| formula | case | method | remark | ¹⁷O quadrupolar coupling constant C_Q [MHz] | quadrupolar asymmetry parameter ηQ |
|---|---|---|---|---|---|
| amorphous InGaZnO4 quenched at 3 K/ps | O atom (bonded to 1 In, 1 Ga and 2 Zn; 3.65 Å from the defect) at interstitial H (charge +1; as a hydroxyl; nearest metals Ga at 2.5 Å, Ga at 2.6 Å, In at 2.6 Å, In at 2.7 Å and In at 2.7 Å) | r²SCAN | such values missed their lab check; a learned potential made the glass | -2.49 | 0.71 |